DFT results

| crystal | space group | case | theory | calculated band gap Eg [eV] |
|---|---|---|---|---|
| 2H-AuAlO2 | P63/mmc | -0.5% biaxial strain in the (0001) plane | PBEsol | 0.61 |